Simulation summary

According to r²SCAN, LaTi2Zn (P4/mmm) (lattice parameters set to LaSc2Zn values) has a ρ_0λ along c of 15.51 10⁻¹⁶ Ω m². At the GGA-PBEsol level, BaCaAg4Si4 (Cmmm) shows a bulk elastic modulus of 83 GPa.